Simulation summary

Calculations on an O atom (bonded to 2 Ga and 1 Zn; 3.82 Å from the defect) at interstitial H (charge +1; as a hydroxyl; nearest metals Ga at 2.5 Å, Ga at 2.5 Å, Ga at 2.8 Å, Zn at 3.1 Å and Zn at 3.3 Å) in amorphous Ga-Zn oxide (Ga:Zn = 5:1) with r2SCAN (remark: not checked against measurements; a learned potential made the glass; without the cell's charged background, about 0.2 eV higher per unit of positive charge; with the core hole its sign may differ) yield an initial-state O 1s binding-energy shift (relative to its element's mean in the defect-free film) of -0.26 eV and an initial-state O 1s binding-energy shift (relative to the same atom without the defect) of 0.20 eV.